- AgHg2AlSe4 (space group I-42m), (100) surface, 15.0 Å film: HSE06 hybrid DFT average nearest-neighbor distance 2.465 Å, film thickness t from the outermost nuclear positions 15.47 Å, minimum interatomic distance 2.359 Å
- Sc2InAlN4 (space group P4/mmm): EV93 calculated Eg^dir 1.080 eV
- Cu6Pt (space group R-3), neutral platinum vacancy defect (VPt), 28 atoms per supercell: r2SCAN meta-GGA electronic density of states near the Fermi level (within about 0.4 eV) 0.322 states/eV per atom
- SnGa2Au2 (space group P63/mmc): DFT (PBEsol) wavenumber of the lowest-lying optical phonon at the Brillouin zone centre (negative if imaginary) 28.91 cm-1
- Cs4Cl3Br (space group Pm-3m): evGW@r2SCAN calculated largest gap near EF 7.717 eV, calculated energy separation between the highest filled and lowest empty states 7.717 eV
- ordered Zr0.75Ti0.25PtPd2 (space group I4/mmm): r2SCAN+SOC energy of mixing ΔE_mix (reference states: ZrPtPd2 and TiPtPd2, both in space group P4/mmm) 3.213 meV atom⁻¹
- PdCo(0001) slab (space group R-3m), 8.4 Å thick layer: r2SCAN meta-GGA electronic density of states near the Fermi level (within about 0.2 eV) 0.875 states/eV per atom, spin polarization near the Fermi level -56.92 %, max. atomic spin moment ms 2.029 μB
- RhMg2Sr (space group R3m): r2SCAN+SOC electronic density of states near the Fermi level (within about 0.4 eV) 0.472 states/eV per atom
- AgAu4Pd4, (100) slab, slab thickness of about 8 Å, surface indexed in the ordered cell: DFT (PBEsol) electronic density of states near the Fermi level (within about 0.2 eV) 0.924 states/eV per atom
- RhFe4Zr5 (space group P4/mmm): HSE06 hybrid DFT magnetic moment per atom 0.5 Bohr magnetons per atom
- Al3Ni2PdHf3(10-10) slab (space group P-62m), 6.0 Å thick layer: HSE06 hybrid DFT electronic density of states near the Fermi level (within about 0.2 eV) 0.640 states/eV per atom
- CaHf4Zn5 (space group P4/mmm), (101) surface, 13.0 Å film: r2SCAN+SOC (remark: doubtful: it includes the strain energy of another functional's geometry) surface energy σ 1.8 J/m^2
- SnMn3 (space group P63/mmc), lutetium incorporated on the tin sublattice (LuSn), 1 out of 6: DFT (PBEsol) electronic density of states near the Fermi level (within about 0.4 eV) 1.191 states/eV per atom, spin polarization near the Fermi level 30.72 %, total spin magnetic moment of the cell 30.18 μB, max. atomic spin moment ms 1.832 μB
- ZnMg5GeO8 (space group Immm): DFT (PBEsol) bulk modulus 148 GPa
- Al5Co4Mn(110) slab (space group P4/mmm), 4.0 Å thick layer: PBEsol+SOC surface energy σ 2.4 J/m^2
- ZnCa3N (space group Pm-3m), arsenic incorporated on the nitrogen sublattice (AsN), 1 out of 8: GAM electronic density of states near the Fermi level (within about 0.4 eV) 0.651 states/eV per atom